{"compound": "otherwise H-terminated Si(001)-(2×1) with rebonded SB steps", "system": "reaction SiHCl(g) → SiHCl* (addition to dangling bonds; the Si atom bridges the two sites) at two neighbouring rebonded atoms at a step's foot (bare Si and bare Si), 4.73 nm² surface cell", "method": "HSE06-D3(BJ)//r2SCAN+rVV10", "remark": "not checked against measurements; its electronic state is in doubt; one of the step's bonds has already formed", "adsorption energy prior to reaction, negative for binding [eV]": -2.32}
{"compound": "α-quartz SiO2(0001) with a geminal silanol density of 9.7 nm⁻²", "system": "etch step (*O)2SiF2 + MeOH(g) → (*O)SiF2(OCH3) + *OH (MeOH breaking the Si-O back bond), 1.44 nm² surface cell", "method": "HSE06-D3(BJ)//r2SCAN+rVV10 with a ωB97M-V cluster correction", "remark": "not checked against measurements", "pre-reaction adsorption energy (negative = favorable) [eV]": -0.78, "ΔE_rxn from isolated reactants to product [eV]": -0.24}
{"compound": "clean Si0.5Ge0.5(001)-2×1, strained to the lattice of Si (−2.0%)", "system": "reaction AsH3(g) → AsH2* + H* (dissociative adsorption) at the two atoms of one dimer (bare Ge and bare Ge), 2.36 nm² cell", "method": "RPBE//r2SCAN+rVV10", "remark": "not checked against measurements; one random arrangement of the alloy", "adsorption energy prior to reaction, negative for binding [eV]": -0.22, "energy of reaction, from isolated reactants to product [eV]": -0.97}